Calculated properties

According to HSE06, a (0 1 0)-oriented surface of Al2GeO5 (Cmcm) (terminated by 2 O, with 2 Al beneath, from the bulk band edges) has an E_vac − E_VBM of 9.54 eV.